- hydroxylated α-cristobalite SiO₂(101) (single silanols, 4.9 OH/nm²), band of the symmetric C-H stretch of CH3 bonded to N (2 modes per cell) at the reacting site after the step O-SiMe3* + Sn(NMe2)4 → O-Sn(NMe2)3* + SiMe3(NMe2) (earlier: SiMe3(NMe2) binds at O-H and loses NMe2 as HNMe2), cell area 1.6 nm²: rev-vdW-DF2 (remark: not checked against measurements; the product may have lower forms) infrared intensity (per cell, field normal to the surface) 26 km/mol